Calculations on InSb2S4Cl (#12) with r2SCAN+rVV10 yield a m*_DOS,e of 1.01 m_e, a minimum directional electron effective mass of 0.19 m_e, a maximum directional electron effective mass of 2.20 m_e, an energy of the next band above the CBM at the same k-point, relative to the CBM of 0.29 eV, a hole density-of-states effective mass of 2.04 m_e and a hole effective mass in the lightest direction of 0.94 m_e.
With r2SCAN+rVV10, we obtain for In2Te3Se2 (#36) a m*_DOS,e of 0.36 m_e, a minimum directional electron effective mass of 0.28 m_e, a maximum directional electron effective mass of 0.69 m_e, an energy of the next band above the CBM at the same k-point, relative to the CBM of 0.44 eV, a hole density-of-states effective mass of 1.69 m_e and a hole effective mass in the lightest direction of 0.19 m_e.
In experiments on CuBr (cubic (Td), F-43m), the electron mass is 0.25 m_e (single crystal). Calculations on CuBr-IV (#129) with r2SCAN+D4 yield a m*_DOS,e of 0.28 m_e, a minimum CB to CB+1 separation ΔE_min around the CBM of 2.84 eV, a minimum directional electron effective mass of 0.27 m_e, a maximum directional electron effective mass of 0.30 m_e, an energy of the next band above the CBM at the same k-point, relative to the CBM of 2.94 eV and a hole density-of-states effective mass of 3.14 m_e.
With r2SCAN, we obtain for paraelectric SbSI a m*_DOS,e of 1.26 m_e, a minimum directional electron effective mass of 0.23 m_e, a maximum directional electron effective mass of 1.83 m_e, an energy of the next band above the CBM at the same k-point, relative to the CBM of 0.07 eV, a hole density-of-states effective mass of 4.84 m_e and a hole effective mass in the lightest direction of 0.63 m_e.
With r2SCAN+rVV10, we obtain for (H3O)Ge2HBr2 (R3m) a m*_DOS,e of 0.23 m_e, a minimum directional electron effective mass of 0.05 m_e, a maximum directional electron effective mass of 20.88 m_e, an energy of the next band above the CBM at the same k-point, relative to the CBM of 2.50 eV, a hole density-of-states effective mass of 1.87 m_e and a hole effective mass in the lightest direction of 0.38 m_e.
Calculations on gamma-TeO2 (#19) with r2SCAN yield a m*_DOS,e of 1.83 m_e, a minimum directional electron effective mass of 0.54 m_e, a maximum directional electron effective mass of 0.98 m_e, an energy of the next band above the CBM at the same k-point, relative to the CBM of 0.48 eV, a hole density-of-states effective mass of 5.32 m_e and a hole effective mass in the lightest direction of 2.52 m_e.
Calculations on ScCdAgI6 (#149) with r2SCAN+rVV10 yield a m*_DOS,e of 0.83 m_e, a minimum directional electron effective mass of 0.41 m_e, a maximum directional electron effective mass of 0.63 m_e, an energy of the next band above the CBM at the same k-point, relative to the CBM of 0.71 eV, a hole density-of-states effective mass of 2.81 m_e and a hole effective mass in the lightest direction of 0.73 m_e.
With r2SCAN, we obtain for In3TlBr4 (#59) a m*_DOS,e of 0.46 m_e, a minimum directional electron effective mass of 0.18 m_e, a maximum directional electron effective mass of 0.53 m_e, an energy of the next band above the CBM at the same k-point, relative to the CBM of 0.50 eV, a hole density-of-states effective mass of 0.84 m_e and a hole effective mass in the lightest direction of 0.17 m_e.